Computed values

According to DFT-PBEsol, InGa2P2As in I-4m2, no. 119 (at p = 1 GPa) (remark: without LO-TO splitting) has a highest optical phonon frequency at Γ of 352 cm^-1.
According to PBEsol+SOC, LaLuFe2O6 in R32, no. 155 (remark: doubtful: it includes the strain energy of another functional's geometry) has a mixing energy relative to LaFeO3 and LuFeO3 in the R-3c structure of 13.47 meV per atom.
At the DFT-PBEsol level, ordered In0.5Al0.5P0.5As0.5 in R3m, no. 160 shows a V/N of 24.1 Å^3/atom.
According to DFT-PBEsol, ordered K0.5Li0.5BeSb in P-3m1, no. 164 (remark: doubtful) has an average ε_∞ of 9.648 and a n_∞ (orientational average) of 3.106.
According to r2SCAN+D3(BJ), BeCu2SiS4 in I-42m has a theoretical energy gap of 1.83 eV.
According to HISS+SOC, ordered Sn0.25Ge0.125Si0.625 in P3m1, no. 156 (biaxially strained by -1.6% in the (0001) plane) has a V/N of 22.8 Å^3/atom.
According to DFT-r2SCAN, InBiS3 in Pnma (remark: doubtful) has a directionally averaged hole effective mass (harmonic mean) of 1.027 m_e.
According to DFT-HSE06, CdGeN2 in I-42d, no. 122 has a theoretical E_g (direct) of 2.061 eV.
At the DFT-PBEsol level, ordered K0.5Na1.5S in P-4m2, no. 115 (remark: doubtful) shows a directionally averaged hole effective mass (harmonic mean) of 4.155 m_e.
At the DFT-PBEsol level, ordered Mg0.25Hg0.75S0.25Se0.5Te0.25 in Cm, no. 8 (biaxially strained by +2.4% in the (100) plane) shows a strain-induced change in total energy of 8.154 meV per atom and an avg. in-plane stress (+ = tension) of 1.896 GPa.
According to PET-OMat-S (machine-learned potential), Mo6RuAg in Pm-3, no. 200 has a shear modulus (VRH average) of 76.00 GPa, an E_VRH of 205.8 GPa, a stiffness matrix element C11 of 370.7 GPa, a stiffness matrix element C12 of 165.9 GPa, a stiffness matrix element C44 of 62.17 GPa and a Voigt-Reuss-Hill Poisson ratio ν_VRH of 0.354.
According to PET-OMAD-S (machine-learned potential), Ca3Al2S6 in R3, no. 146 has a stiffness matrix element C44 of 9.82 GPa, a Voigt-Reuss-Hill Poisson ratio ν_VRH of 0.281, a longitudinal sound speed in the polycrystalline material of 4.281 km/s, a polycrystalline transverse sound velocity of 2.361 km/s and a Debye temperature from elastic constants of 270.5 K.
According to TASK, InGa2N2Sb in P1, no. 1 has a D(E) averaged from about 0.4 eV below to about 0.4 eV above E_F of 0.139 states/eV per atom.
At the r2SCAN+D3(BJ)-ATM level, CdGa4P4S in R3m, no. 160 shows a directionally averaged hole effective mass (harmonic mean) of 0.264 m_e.
According to DFT-PBEsol, Hf3Rh3Ni2B in P-62m has a D(E) averaged from about 0.4 eV below to about 0.4 eV above E_F of 0.463 states/eV per atom, a shear modulus (VRH average) of 102.3 GPa, an E_VRH of 265.3 GPa, a stiffness matrix element C11 of 365.2 GPa, a stiffness matrix element C12 of 144.5 GPa and a stiffness matrix element C13 of 157.6 GPa.
At the SevenNet-l3i5 (machine-learned potential) level, Al4NAs3 in Amm2 (+1.5% biaxial strain in the (001) plane, other dimensions held) shows a strain-induced change in total energy of 4.369 meV per atom and an avg. in-plane stress (+ = tension) of 2.315 GPa.
According to BEEF-vdW, ScTiFe4 in F-43m, no. 216 (remark: doubtful) has a lowest optical phonon frequency at Γ (imaginary shown as negative) of 179.5 cm^-1.
At the PET-OMAD-S (machine-learned potential) level, Hf2TaC2 in R-3m, no. 166 (remark: without LO-TO splitting) shows a highest optical phonon frequency at Γ of 630 cm^-1.
At the TM level, K2TaBiO6 in Fm-3m, no. 225 shows a formation energy of -1.99 eV per atom.
At the DFT-HSE06 level, Al3BP4 in Amm2, no. 38 (constrained to the Ga3BP4 lattice) shows a theoretical E_g (direct) of 1.826 eV.
At the optB88-vdW level, MgSn2P2 in Cmc21, no. 36 shows a V/N of 25.7 Å^3/atom.
According to DFT (LDA), rock-salt InN (+1% [111] uniaxial strain, lateral dimensions fixed) has a lowest optical phonon frequency at Γ (imaginary shown as negative) of 278.0 cm^-1.
At the DFT-HSE06 level, CoB in P63/mmc, no. 194 (constrained to the IrB lattice) shows a net magnetic moment μ of 0.65 μ_B/atom.
At the PET-OMAD-S (machine-learned potential) level, SnGeSi in C2/m, no. 12 (biaxially strained by -1.6% in the (100) plane) shows a lowest optical phonon frequency at Γ (imaginary shown as negative) of 49.37 cm^-1.
According to rVV10, ZrS2 in P63mc, no. 186 has a theoretical E_g (direct) of 1.441 eV.
At the DFT-HSE06 level, TiVSi in P4/nmm (+1% uniaxial strain along [100]) shows a D(E) averaged from about 0.2 eV below to about 0.2 eV above E_F of 0.411 states/eV per atom, a strain-induced change in total energy of -0.433 meV per atom and a tension-positive uniaxial stress of -1.119 GPa.
At the DFT-r2SCAN level, Cs4SSe in P4/mmm (remark: without LO-TO splitting) shows a highest optical phonon frequency at Γ of 152 cm^-1.
According to r2SCAN+D3(BJ)-ATM, GaNbO4 in C2/m, no. 12 (+1.5% biaxial strain parallel to (001), zero out-of-plane strain) has a strain-induced change in total energy of 7.533 meV per atom and an avg. in-plane stress (+ = tension) of 6.247 GPa.
According to MACE-MPA-0 (machine-learned potential), ordered BeSnP0.5As1.5 in C2, no. 5 has a V/N of 21.9 Å^3/atom.
At the r2SCAN+rVV10 level, Sc2PbTiO6 in R3, no. 146 (biaxially strained by +2.4% in the (0001) plane) shows a theoretical E_g (direct) of 2.937 eV.
According to DFT-PBEsol, chalcopyrite MgSnP2 has a theoretical E_g (direct) of 1.264 eV.
At the bond-order (force field) level, ordered Zn0.5Cd0.5Te in P-4m2, no. 115 shows a mixing energy relative to CdTe and ZnTe in the F-43m structure of 5.563 meV per atom.